Simulation summary

Q: What does RPBE at r2SCAN's lattice give for $\mathrm{P_{O}}$ in sapphire (alumina) (charge -1, C2 symmetry)?
A: The mean separation of the defect's phosphorus atom from 4 neighbouring aluminum atoms is 2.119 Å.